Simulation summary

RhAl (Pm-3m), H trapped at a vacancy of Rh, H next to 1 Rh and 4 Al
functional: DFT (r2SCAN)
d_min(H-Rh): 1.64 Å
d_min(H-Al): 2.10 Å
off-center displacement of H from the vacancy at the nearest ideal Rh site: 1.34 Å

epitaxial Mg strained to the in-plane lattice of W(100)
functional: RPBE
remark: the same calculation in r2SCAN+rVV10 missed its lab check on wetting
formation energy per atom of monolayer 1 relative to the unstrained bulk metal (negative = wetting): -1.21 eV
formation energy per atom of monolayer 2 relative to the unstrained bulk metal: 0.03 eV
formation energy per atom of monolayer 3 relative to the unstrained bulk metal: 0.05 eV
γ(1 ML/substrate) − γ(bare substrate), with μ_metal = E_bulk: -1.90 J/m²
−E_ads per atom for the first monolayer, relative to free atoms (positive = bound): 2.55 eV
subsurface burial energy of the first monolayer, per atom (negative if burial is favored): 3.40 eV

gaseous Zr(CH2Ph)Cl3, name: (benzyl)trichlorozirconium
functional: ωB97M-V//ωB97X-D3(BJ)
C 2p contribution to the orbital from which the electron is removed in vertical ionisation: 73 %
Zr 4d contribution to the orbital from which the electron is removed in vertical ionisation: 15 %
Cl 3p contribution to the orbital from which the electron is removed in vertical ionisation: 7 %
root-mean-square radius of the orbital emptied on vertical ionisation: 2.2 Å

β-Si3N4(0001) with 6.0 NH2 and 6.0 NH per nm², band of the antisymmetric C-H stretch of CH3 bonded to N (the lower in wavenumber of 2 such; one mode per cell) at the reacting site after the step N-H* + SiMe2(NMe2)2 → N-SiMe(NMe2)2* + CH4, 1.5 nm² cell
functional: DFT-PBEsol
remark: not checked against measurements; the product may have lower forms; rough, from few k-points
per-cell infrared absorption intensity summed over x and y in the surface plane: 15 km/mol

amorphous oxide of In and Zn in the atomic ratio 1:2, O atom (bonded to 1 In and 3 Zn; 3.14 Å from the defect) at an O vacancy (charge 0; the missing O was bonded to 1 In and 3 Zn; nearest metals In at 1.9 Å, Zn at 2.0 Å, Zn at 2.5 Å, Zn at 2.6 Å and Zn at 3.3 Å)
functional: LAK on r2SCAN geometries
remark: such values missed their lab check; a learned potential made the glass; the structure isn't a minimum in HSE06; includes a lasting rearrangement of the glass
C_Q(¹⁷O): -2.01 MHz

Ru interstitial in a-Mo2C, relaxed from the largest voids, mean over sites
functional: DFT (r2SCAN)
remark: not checked against measurements; a learned potential made the glass
solution energy referenced to bulk Ru: 0.88 eV

gas-phase dissociative electron attachment e⁻ + Hhfac → CF3C(OH)CC(O)CF3 + H⁻, parent molecule: hexafluoroacetylacetone (enol)
functional: B2GP-PLYP-D3(BJ)//ωB97X-D3(BJ)
remark: not checked against measurements
0 K thermochemical limit for the reaction: 4.55 eV

rutile TiO2 with 2 Al for Ti and 1 O vacancy in 16 formula units, lowest arrangement found, (101) film clamped to the lattice of RuO2, space group P1, the ideal rutile cell's axes
functional: PBEsol on r2SCAN+rVV10 geometries
remark: not checked against measurements; the rutile cell can't hold a distortion that may lower it; for one orientation of the dopants
mean Born effective charge Z*aa of O: -2.81 e
average Born effective charge of O along the b axis: -2.71 e
mean Born effective charge Z*cc of O: -3.43 e